Computed values

HSE12s run on Ta5WAl2C4 (P-3m1, No. 164) finished: density of states within about 0.4 eV of the Fermi level = 0.257 states/eV per atom
DFT (LDA) run on Ga4P3Sb (P1, No. 1) finished: calculated widest gap near the Fermi level = 0.210 eV, calculated gap between filled and empty levels = 0.210 eV
HISS run on Ti2Nb3Ru5, slab model of the (100) surface, around 13 Å thick, {211} surface in the parent cubic setting, substitutional Al on the outermost Ru sites finished: density of states within about 0.2 eV of the Fermi level = 0.378 states/eV per atom
DFT (r2SCAN) run on W4C3 (I4/mmm, No. 139), N incorporated on the C sublattice (site 2 of 2), 1/15 substitution finished: lattice constant a = 4.315 Å, lattice constant c = 8.478 Å, mean distance from the doped site to its 6 nearest neighbours = 2.218 Å, change in volume per atom = -0.128 %
MS1 run on Na2CdGeO4 (I-4, No. 82), neutral Ge antisite on the Cd site, 40 atoms/cell finished: calculated widest gap near the Fermi level = 1.791 eV, calculated gap between filled and empty levels = 1.791 eV
SOGGA11 run on V5B2Ge (I4/mcm, No. 140), neutral interstitial B, 32 atoms/cell finished: density of states within about 0.4 eV of the Fermi level = 0.445 states/eV per atom
HISS run on Ga4TeSeS2 (Pm, No. 6), 2D sheet, thickness of 2 layers finished: calculated smallest direct gap = 2.362 eV
DFT-PBEsol run on Zn2WO4 (C2/c), (001) surface, 10.8 Å film (remark: doubtful: the cells may differ in a second way, such as a distortion that only some of them made, so their differences needn't come from the stated change) finished: surface energy = 0.85 J/m²
DFT-PBEsol run on BaMgGa3, slab model of the (100) surface, thickness ≈ 14 Å, Sn substituted for the outermost Ga finished: work function = 3.70 eV
PET-MAD-S 1.6 (machine-learned potential) run on Hf3Zn2 (P4/mmm) finished: lowest optical phonon at the zone centre (negative if imaginary) = 40.32 cm⁻¹
DFT (r2SCAN) run on InAl2P2As (I-4m2, No. 119) (remark: doubtful) finished: electron effective mass = 0.34 electron masses
MACE-MPA-0 (machine-learned potential) run on Sc4AgZn5 (P4/mmm, No. 123), (110) facet, film thickness 6.9 Å finished: surface energy = 1.15 J/m²
DFT (r2SCAN) run on Nb3Zn (Pm-3n, No. 223), neutral C in an interstitial position, 32 atoms/cell finished: largest shift of a host atom = 0.519 Å
DFT (r2SCAN) run on Hf2Ti6C5 (Cm, No. 8) finished: lattice constant a = 10.78 Å, lattice constant b = 6.206 Å, lattice constant c = 6.174 Å
PBEsol+D3(BJ)-ATM run on Hf3TiIr2Al16 (I4mm) finished: formation energy = -0.48 eV per atom
DFT (r2SCAN) run on Nb2MoGe2 (P4/mbm, No. 127) finished: elastic constant C33 = 273.6 GPa, elastic constant C44 = 131.8 GPa, Poisson's ratio (Hill average) = 0.276, longitudinal speed of sound in a polycrystal = 6.201 km/s, transverse speed of sound in a polycrystal = 3.450 km/s, elastic Debye temperature = 451.9 K